Computed values

## process that consumes RuO₄(g) and 4 H₂(g) and evolves 4 H₂O(g) per atom of solid ruthenium deposited
rev-vdW-DF2 results
remark: this method missed its lab check, putting depositions too far uphill
reaction energy from total electronic energies: -6.41 eV
thermodynamic driving force as ΔG of reaction at 200 °C, each gas at 1 bar: -5.45 eV
thermodynamic driving force as ΔG of reaction at 300 °C, each gas at 1 bar: -5.40 eV
thermodynamic driving force as ΔG of reaction at 400 °C, each gas at 1 bar: -5.34 eV

## reaction Ir(acac)3(g) + 5/8 chd(g) → Ir(s) + 9/8 C6H6(g) + 29/8 CH3CHO(g) + 19/8 CH2CO(g), acac: acetylacetonate, chd: 1,3-cyclohexadiene
rev-vdW-DF2 results
remark: this method missed its lab check, putting depositions too far uphill
reaction energy from total electronic energies: 4.19 eV
thermodynamic driving force as ΔG of reaction at 200 °C, each gas at 1 bar: -1.01 eV
thermodynamic driving force as ΔG of reaction at 300 °C, each gas at 1 bar: -1.96 eV
thermodynamic driving force as ΔG of reaction at 400 °C, each gas at 1 bar: -2.91 eV

## reaction TaCp(CO)4(g) + 2 SiH4(g) → TaSi2(s) + 5/2 C2H2(g) + 4 CO(g) + 4 H2(g)
optB88-vdW//rev-vdW-DF2 results
remark: this method missed its lab check, putting depositions too far uphill
reaction energy from total electronic energies: 7.71 eV
thermodynamic driving force as ΔG of reaction at 200 °C, each gas at 1 bar: 2.20 eV
thermodynamic driving force as ΔG of reaction at 300 °C, each gas at 1 bar: 1.17 eV
thermodynamic driving force as ΔG of reaction at 400 °C, each gas at 1 bar: 0.13 eV

## reaction Mo(C6H6)2(g) + 3 (CH3)2NNH2(g) → Mo(s) + 3 CH3NCH2(g) + 9/2 C2H4(g) + 3 HCN(g)
rev-vdW-DF2 results
remark: this method missed its lab check, putting depositions too far uphill
reaction energy from total electronic energies: 5.15 eV
thermodynamic driving force as ΔG of reaction at 200 °C, each gas at 1 bar: -1.13 eV
thermodynamic driving force as ΔG of reaction at 300 °C, each gas at 1 bar: -2.29 eV
thermodynamic driving force as ΔG of reaction at 400 °C, each gas at 1 bar: -3.44 eV

## reaction Ni(CH2CHCH2)Cp(g) + SiH3CH3(g) → NiSi(s) + 9/5 CpH(g) + 13/5 H2(g)
RPBE//rev-vdW-DF2 results
remark: this method missed its lab check, putting depositions too far uphill
reaction energy from total electronic energies: -0.19 eV
thermodynamic driving force as ΔG of reaction at 200 °C, each gas at 1 bar: -1.72 eV
thermodynamic driving force as ΔG of reaction at 300 °C, each gas at 1 bar: -1.98 eV
thermodynamic driving force as ΔG of reaction at 400 °C, each gas at 1 bar: -2.24 eV

## Co(CO)₄(g) + 4 SiH₃Cl(g) → CoSi₂(s) + 2 SiCl₂(g) + 4 CO(g) + 6 H₂(g)
r²SCAN+rVV10//rev-vdW-DF2 results
remark: this method missed its lab check, putting depositions too far uphill
reaction energy from total electronic energies: 4.16 eV
thermodynamic driving force as ΔG of reaction at 200 °C, each gas at 1 bar: -0.33 eV
thermodynamic driving force as ΔG of reaction at 300 °C, each gas at 1 bar: -1.17 eV
thermodynamic driving force as ΔG of reaction at 400 °C, each gas at 1 bar: -2.01 eV

## reaction 8/3 RuAl(s) + RuO4(g) → 4/3 Al2O3(s) + 11/3 Ru(s)
rev-vdW-DF2 results
remark: this method missed its lab check, putting depositions too far uphill
reaction energy from total electronic energies: -14.75 eV
thermodynamic driving force as ΔG of reaction at 200 °C, each gas at 1 bar: -13.43 eV
thermodynamic driving force as ΔG of reaction at 300 °C, each gas at 1 bar: -13.17 eV
thermodynamic driving force as ΔG of reaction at 400 °C, each gas at 1 bar: -12.92 eV

## the reaction 3/2 RhSi(s) + Rh(C2H4)2Cp(g) → 1/2 Rh5Si3(s) + 23/4 C(s) + 13/4 CH4(g)
optB88-vdW//rev-vdW-DF2 results
remark: this method missed its lab check, putting depositions too far uphill
reaction energy from total electronic energies: -5.30 eV
thermodynamic driving force as ΔG of reaction at 200 °C, each gas at 1 bar: -6.63 eV
thermodynamic driving force as ΔG of reaction at 300 °C, each gas at 1 bar: -6.89 eV
thermodynamic driving force as ΔG of reaction at 400 °C, each gas at 1 bar: -7.13 eV

## balanced reaction 2 RuCl₄ + 14 SiH₂I₂ → Ru₂Si₃ + 7 SiI₄ + 4 SiCl₂ + 14 H₂ (solid Ru₂Si₃, all other species gaseous)
r²SCAN+rVV10//rev-vdW-DF2 results
remark: this method missed its lab check, putting depositions too far uphill
reaction energy from total electronic energies: -6.68 eV
thermodynamic driving force as ΔG of reaction at 200 °C, each gas at 1 bar: -11.00 eV
thermodynamic driving force as ΔG of reaction at 300 °C, each gas at 1 bar: -11.78 eV
thermodynamic driving force as ΔG of reaction at 400 °C, each gas at 1 bar: -12.58 eV

## the reaction Rh(hfac)(CO)2(g) + 9/2 HCHO(g) → Rh(s) + 3/2 C2H2(g) + 17/2 CO(g) + 1/2 H2(g) + 6 HF(g), hfac: hexafluoroacetylacetonate
optB88-vdW//rev-vdW-DF2 results
remark: this method missed its lab check, putting depositions too far uphill
reaction energy from total electronic energies: 5.25 eV
thermodynamic driving force as ΔG of reaction at 200 °C, each gas at 1 bar: -3.34 eV
thermodynamic driving force as ΔG of reaction at 300 °C, each gas at 1 bar: -4.98 eV
thermodynamic driving force as ΔG of reaction at 400 °C, each gas at 1 bar: -6.62 eV

## reaction RuH2(PF3)4(g) + Al(CH3)3(g) + 1/2 H2(g) → RuAl(s) + 4 PF3(g) + 3 CH4(g)
r²SCAN+rVV10//rev-vdW-DF2 results
remark: this method missed its lab check, putting depositions too far uphill
reaction energy from total electronic energies: -0.39 eV
thermodynamic driving force as ΔG of reaction at 200 °C, each gas at 1 bar: -3.29 eV
thermodynamic driving force as ΔG of reaction at 300 °C, each gas at 1 bar: -3.88 eV
thermodynamic driving force as ΔG of reaction at 400 °C, each gas at 1 bar: -4.46 eV

## reaction Ir(acac)(CO)2(g) → Ir(s) + 13/4 C(s) + 2 CO2(g) + 7/4 CH4(g), acac: acetylacetonate
r²SCAN+rVV10//rev-vdW-DF2 results
remark: this method missed its lab check, putting depositions too far uphill
reaction energy from total electronic energies: -2.59 eV
thermodynamic driving force as ΔG of reaction at 200 °C, each gas at 1 bar: -4.23 eV
thermodynamic driving force as ΔG of reaction at 300 °C, each gas at 1 bar: -4.54 eV
thermodynamic driving force as ΔG of reaction at 400 °C, each gas at 1 bar: -4.84 eV